First-principles data

## V-phase Nb4Ni4Si7, (301) facet, treated as non-magnetic
r2SCAN meta-GGA results
electron work function: 4.7 eV

## CaPd2In [P63/mmc], (10-16) surface
r2SCAN meta-GGA results
electron work function: 3.4 eV

## MoCoB [Pnma], (210) surface, no spin
r2SCAN meta-GGA results
electron work function: 4.9 eV

## YCuSb2 [P4/nmm, #129], (103) facet
r2SCAN meta-GGA results
electron work function: 4.3 eV

## SrPd4Si2 [P42/mnm], (201) surface
r2SCAN meta-GGA results
electron work function: 3.6 eV

## Fe4AlSi3 [P4/mmm, #123], (113) facet, treated as non-magnetic
r2SCAN meta-GGA results
electron work function: 4.6 eV

## TaRu2 [Pnma], (111) surface
r2SCAN meta-GGA results
electron work function: 4.0 eV

## Pt6Si5 [P21/m, #11], (115) facet
r2SCAN meta-GGA results
electron work function: 5.0 eV

## MnAu4 [I4/m, #87], (121) facet
r2SCAN meta-GGA results
electron work function: 4.9 eV

## Ni7PdSi8 [P-1, #2], (20-1) facet, treated as non-magnetic
DFT (PBEsol) results
electron work function: 4.7 eV

## YScO2 [R-3m], (01-12) surface
r2SCAN+rVV10 results
electron work function: 2.4 eV

## C14 zirconium dialuminide [P63/mmc, #194], (10-10) facet
r2SCAN meta-GGA results
electron work function: 3.8 eV